Calculated properties

[r2SCAN meta-GGA] Hf10Ga6N (space group P-31m): volume = 18.1 Å3/atom
[HSE06+D3] SnPt4S3Se7 (space group P3m1): volume = 21.1 Å3/atom
[PET-OMat-S (machine-learned potential)] CoNiIn6 (space group P4/mmm): volume = 21.5 Å3/atom
[DFT (PBEsol)] VNi3Se4 (space group P-42m): volume = 18.3 Å3/atom